Simulation summary

With VASP (HSE06 single points, Freysoldt), we obtain for polar HfO₂ with an O3c vacancy next to La (Δμ(O) = −4 eV) (remark: Fermi level 2 eV below the conduction edge) a formation energy of 2.28 eV.

With VASP (HSE06 single points, Freysoldt), we obtain for ZrO₂ with 4-fold coordinated fluorine next to germanium and strontium for Δμ(O) = −1.2 eV (remark: Fermi level 2 eV below the conduction edge) a formation energy of 1.04 eV.

Calculations on fourfold-coordinated vacancy adjacent to Sc in Y₂O₃ at Δμ(O) = −4 eV with VASP (PBEsol, Makov-Payne) (remark: Fermi level 2 eV below the conduction edge) yield a formation energy of 1.29 eV.